First-principles data

## BaMg₂Pb₂ (space group P4/nmm, tetragonal)
r2SCAN meta-GGA results
calculated energy band gap: 0.00 eV